Calculated properties

DD-RSH-CAM predicts that antisite Se on the Ge sublattice (SeGe) in monoclinic Ge$_{3}$SeS$_{2}$ (space group P2$_{1}$/m) (site 2e at 0.34 0.25 0.83) (remark: further charges may be stable) has a transition level above valence band (0/-2) of 0.29 eV and a transition level below conduction band (0/-2) of 0.56 eV.